Compound, Space group, Case, Theory, Electronic DOS in a window of about ±0.2 eV centered on the Fermi energy [states/eV per atom], Strain energy [meV per atom], Uniaxial normal stress (compression negative) [GPa]
hexagonal Y3PdIn5, "P-62m, #189", "+1.5% uniaxial strain along [1-100], other dimensions held", PBEsol, 0.323, 2.118, 1.890